With DFT (PBEsol), we obtain for the CuPt-ordered InAs0.5Sb0.5 (11-20) surface (4.5 Å thin film) a surface energy of 0.39 J/m2.